Computed values

At the r2SCAN+D3(BJ) level, Sn₂PtS₄Se₂ in C2/m, monoclinic ((100) plane strained biaxially by -1%) shows a lowest optical phonon at the zone centre (negative if imaginary) of 57.03 cm⁻¹.
At the vdW-DF2 level, SiBr₄ in I4̄2m, tetragonal (under 2 GPa) shows a lowest optical phonon at the zone centre (negative if imaginary) of 59.10 cm⁻¹.
At the r2SCAN+D3(BJ)-ATM level, Rb₂KTcO₄ in I4̄, tetragonal shows a lowest optical phonon at the zone centre (negative if imaginary) of 57.12 cm⁻¹, a mean electronic relative permittivity of 3.102 and a long-wavelength refractive index (mean over directions) of 1.761.
At the hybrid DFT (HSE06) level, scheelite-type NaBiW₂O₈ in I4̄, tetragonal shows a lowest optical phonon at the zone centre (negative if imaginary) of 40.25 cm⁻¹.
At the DFT-PBEsol level, Zn₄S₃Se in R3m, rhombohedral shows a lowest optical phonon at the zone centre (negative if imaginary) of 48.16 cm⁻¹, a mean lattice thermal conductivity at 300 K of 18.11 W/(m K), a lattice thermal conductivity across the c axis at 300 K of 19.60 W/(m K) and a mean lattice thermal conductivity at 300 K with a single isotope of each element of 19.10 W/(m K).
According to r2SCAN+D3(BJ), 1T-PdS₂ has a lowest optical phonon at the zone centre (negative if imaginary) of 257.7 cm⁻¹.
At the GFN1-xTB (tight binding) level, B1 InAs (+2% (001) biaxial strain, out-of-plane dimension fixed) shows a lowest optical phonon at the zone centre (negative if imaginary) of 177.1 cm⁻¹.
At the BEEF-vdW level, MoSe₂ in R3̄m, rhombohedral shows a lowest optical phonon at the zone centre (negative if imaginary) of 148.0 cm⁻¹.
At the DFT (r2SCAN) level, Co₄Al₃Ge in P4/mmm, tetragonal ((001) plane strained biaxially by -3%) (remark: doubtful) shows a lowest optical phonon at the zone centre (negative if imaginary) of 119.2 cm⁻¹.
At the DFT-PBEsol level, orthorhombic Cu₂GeSe₃ ((010) plane strained biaxially by -0.5%) shows a lowest optical phonon at the zone centre (negative if imaginary) of 50.59 cm⁻¹.
At the PET-OMat-S (machine-learned potential) level, B2 IrAl in Pm3̄m, cubic ([001] axis strained uniaxially by -2.25%) shows a lowest optical phonon at the zone centre (negative if imaginary) of 282.2 cm⁻¹.
According to GFN1-xTB (tight binding), In₃GaAlP₅ in R3m, rhombohedral has a lowest optical phonon at the zone centre (negative if imaginary) of 36.99 cm⁻¹.
According to MACE-MPA-0+D3(BJ) (machine-learned potential), Al₂ZnSnN₄ in Pm, monoclinic has a lowest optical phonon at the zone centre (negative if imaginary) of 102.5 cm⁻¹.
At the DFT (r2SCAN) level, V4Cr in R-3m (+0.75% shear strain between [11-20] and [0001]) shows a lowest optical phonon at the zone centre (negative if imaginary) of 216.6 cm⁻¹.
According to DFT-PBEsol, CrB-type YGe in Cmcm (-2.4% uniaxial strain along [100]) has a lowest optical phonon at the zone centre (negative if imaginary) of 110.3 cm⁻¹.
According to DFT-PBEsol, Zr₃FeO in Pm3̄m, cubic (lattice fixed to that of Zr₃TiO) has a lowest optical phonon at the zone centre (negative if imaginary) of 91.53 cm⁻¹.